Task: estimate the r2SCAN result for B₅C₂N₅(001) surface (P1̄).
Answer: surface energy 0.1 J/m²

Task: estimate the r²SCAN+D4 result for GeH₂Si₄(0001) surface (P3̄m1).
Answer: surface energy 0.1 J/m²

Q: What does r²SCAN+rVV10 give for Br₆CsIn₃(132) surface (Pnnm)?
A: The surface energy is 0.2 J/m².

Task: estimate the r2SCAN result for the (130) surface of LaSc2O4 (Cmcm).
Answer: surface energy 1.0 J/m²

Q: What does r2SCAN give for the (11-21) surface of LiNi5Sn3 (P63/mcm) (no spin)?
A: The surface energy is 1.2 J/m².

Q: What does r2SCAN give for OsPdRe₂Ti₄(102) surface (P4/mmm)?
A: The surface energy is 3.0 J/m².

Task: estimate the r2SCAN result for CuHf₃InPd₂Sn₂(0001) surface (P3m1).
Answer: surface energy 1.6 J/m²

Task: estimate the r2SCAN result for the (010) surface of Ba7Nb2O12 (P2/c).
Answer: surface energy 0.6 J/m²

Task: estimate the r²SCAN+rVV10 result for Ba₂O(101̄0) surface (P3̄m1) (remark: perhaps lowered by a distortion).
Answer: surface energy 0.3 J/m²

Q: What does r²SCAN+U+rVV10 give for copper(II) molybdate(001) surface (C2/m)?
A: The surface energy is 0.3 J/m².

Q: What does r2SCAN give for CoHf₂Re(331) surface (Fm3̄m)?
A: The surface energy is 2.7 J/m².

Task: estimate the r2SCAN result for Ca₃Lu₈O₁₆Sr(103) surface (P4̄m2) (remark: may be polar).
Answer: surface energy 1.4 J/m²

Q: What does r2SCAN give for Mg₃SSe₂(101) surface (Cc)?
A: The surface energy is 0.6 J/m².

Task: estimate the r2SCAN result for CoFe₆Mn(0001) surface (R3̄m).
Answer: surface energy 2.6 J/m²

Q: What does r2SCAN give for the (0001) surface of Ni3Ga2Ge (P63/mmc) (another cut, no spin)?
A: The surface energy is 1.6 J/m².

Task: estimate the r²SCAN+rVV10 result for CsCl-type MgRh(310) surface (Pm3̄m).
Answer: surface energy 2.1 J/m²

Task: estimate the r2SCAN result for BeMgN₄Si₂(110) surface (I4̄).
Answer: surface energy 2.3 J/m²

Q: What does r2SCAN give for FeMnTi₂(210) surface (Fm3̄m)?
A: The surface energy is 2.1 J/m².

Q: What does r2SCAN give for Ge₄InN₇Sr(101̄2) surface (P6₃mc) (remark: may be polar)?
A: The surface energy is 1.8 J/m².

Q: What does r2SCAN give for InS₄Sc₈(110) surface (I4/m)?
A: The surface energy is 1.1 J/m².

Q: What does r2SCAN give for Co₅Ti(113) surface (P4/mmm)?
A: The surface energy is 2.4 J/m².

Task: estimate the r²SCAN+U result for the (21-30) surface of CoAuO2 (P63/mmc) (no spin).
Answer: surface energy 1.6 J/m²

Q: What does r²SCAN+rVV10 give for Ba₂LaOS₂SnY(001) surface (P4/nmm)?
A: The surface energy is 0.5 J/m².

Q: What does r2SCAN give for CuMgN₄PSi(100) surface (I4̄)?
A: The surface energy is 2.6 J/m².

Task: estimate the r2SCAN result for Ga₄HfV₂(110) surface (I4/mmm).
Answer: surface energy 1.8 J/m²

Q: What does r²SCAN+rVV10 give for Ag₂HgS₂SnTe₂(001) surface (C2)?
A: The surface energy is 0.4 J/m².

Q: What does r2SCAN give for AlCa₂O₆Ta(010) surface (P2₁/c)?
A: The surface energy is 1.6 J/m².

Q: What does r2SCAN give for Al₁₆HgO₃₂Sn₇(010) surface (Pm)?
A: The surface energy is 0.9 J/m².

Q: What does r²SCAN+rVV10 give for AsCs₄F₃(101) surface (Cmcm)?
A: The surface energy is 0.2 J/m².

Q: What does r2SCAN give for the (01-11) surface of ZnTiN2 (P3m1) (remark: may be polar)?
A: The surface energy is 1.5 J/m².

Q: What does r2SCAN give for Bi₁₁Cu₁₂GdMgS₃₆Sr₁₁(101) surface (Pm)?
A: The surface energy is 0.4 J/m².

Q: What does r²SCAN+rVV10 give for Er₆Pd₂Si(101̄0) surface (P6̄2m)?
A: The surface energy is 1.1 J/m².